First-principles data

Within HSE06 ΔSCF on r2SCAN+rVV10 geometries, an F atom (bonded to S; F-S 1.57 Å; one of 2 alike) of intact adsorbed SF4 on non-crystalline HfO2 carrying 6.7 OH per nm² of surface (surface coverage 0.84 nm⁻²) (remark: not checked against measurements; one small patch, and a learned potential made the glass; less sure, as electrons probably drifted into a level that the hole pulls down) is found to have a shift in F 1s binding energy relative to F–S in gaseous SF4 at 1.56 Å bond length of -1.98 eV.

An F atom (bonded to Si of the surface; accepting an H bond from N) of reacted NF3 (split into F2HN (with H from the slab, with no bond to the surface) and F (on Si)) on Si(110), with one H on each top Si atom (coverage 0.80 per nm²) was studied in HSE06 ΔSCF on r2SCAN+rVV10 geometries (remark: not checked against measurements; other products may be lower), where its F 1s BE shift (reference: F attached to N in NF3 vapor) equals -4.50 eV.